[HSE06 hybrid DFT] V_O near the HfO2/Si(001) interface, Si(001)/a-HfO2, lower interface (#2), 5.2 Å into the HfO2, bonded to 3 Hf (remark: one site in one model; one charge is only metastable; the glass itself may hold the carrier; the defect moves or rebonds away from this site; a nearby site is lower; a lower structure may be missing; this method missed its lab check): transition level above valence band of Si (+2/0) = 1.80 eV, transition level below conduction band of Si (+2/0) = -0.67 eV, transition level above valence band of amorphous HfO2 (+2/0) = 4.49 eV, transition level below conduction band of amorphous HfO2 (+2/0) = 1.07 eV
[HISS] V_O near the SiO2/Si(110) interface, within a-SiO2, 0.6 Å beyond interface 2, first shell of 2 Si (remark: one site in one model; one charge is only metastable; not converged with the cell's size; the same calculation in HSE06 missed its lab check): transition level above valence band of Si (+2/0) = -1.23 eV
[r2SCAN meta-GGA] an O vacancy near the interface of Hf0.5Zr0.5O2/SiO2 on Si(001), 2.8 Å into the amorphous Hf0.5Zr0.5O2 from interface 3, the second interface of SiO2 with Hf0.5Zr0.5O2, at a site bonded to 1 Hf + 3 Zr (remark: one site in one model; a metastable level in HSE06; the same calculation in HSE06 missed its lab check): transition level above valence band of Si (+1/0) = 0.09 eV
[r2SCAN meta-GGA] interstitial H near the interfaces of the Si(001)/SiO2/HfO2 stack, 0.7 Å deep in the Si from interface 1, upper Si(001) surface facing SiO2, bonds to 2 Si at charge +1 vs. 1 Si at charge -1 (remark: one site in one model; a metastable level in HSE06; the same calculation in HSE06 missed its lab check): transition level above valence band of Si (+1/0) = 0.63 eV, transition level above valence band of Si (0/-1) = 0.68 eV
[HISS] H interstitial near the Si(001) interface with Si4O5N2, host a-Si4O5N2, depth from interface 1: 4.3 Å, bonded neighbors: 1 N at q = +1, 1 Si at q = -1 (remark: one site in one model; the same calculation in HSE06 missed its lab check): transition level above valence band of Si (+1/-1) = 0.83 eV
[TASK] N vacancy with added 2 F near the interface of Si3N4 on Si(001), Si side of interface 1, d = 0.1 Å (remark: one site in one model; one charge is only metastable; the same calculation in HSE06 missed its lab check): transition level above valence band of Si (0/-1) = 1.19 eV
[TASK] trivalent Si center back-bonded to two N atoms and one O atom near the Si(001)/Si2N2O interface, 3.4 Å into the a-Si2N2O from interface 2 (remark: one site in one model; one charge is only metastable; the same calculation in HSE06 missed its lab check): transition level above valence band of Si (+1/0) = 1.58 eV, transition level above valence band of Si (+1/-1) = 1.48 eV, transition level above valence band of Si (0/-1) = 1.39 eV